DFT results

rev-vdW-DF2 gives AlIn3Sb3N (space group R3m) a ΔH_mix relative to In4Sb3N (P-43m) and Al4Sb3N (P-43m) of -20.19 meV atom⁻¹.